DFT results

Crystal & System & Method & Remark & Result \\
\hline
a free-standing (010) film of 6 cation layers cut from polar orthorhombic (Pca21) HfO2 & polar axis c, in-plane lattice relaxed, with areas as cut, bare & r2SCAN+rVV10 & not checked against measurements & γ_surf (mean of both faces) 2.31 J/m²; energy measured from that of the bulk P21/c monoclinic structure 678.4 meV per cation; energy of the parent bulk crystal relative to the bulk monoclinic (P21/c) phase 44.8 meV per cation; absolute vacuum-level difference between the two surfaces 0.00 eV \\
freestanding (111)-oriented cubic Fm-3m ZrO2 thin film with a thickness of 5 cation layers & at -1.5% biaxial strain, bare, held to its symmetry & r2SCAN on r2SCAN+rVV10 geometries & not checked against measurements; keeps its phase only while its symmetry is held & γ_surf (mean of both faces, relative to the equally strained crystal) 0.90 J/m²; relative energy (unstrained monoclinic P21/c bulk taken as zero) 429.3 meV per cation; absolute vacuum-level difference between the two surfaces 0.00 eV \\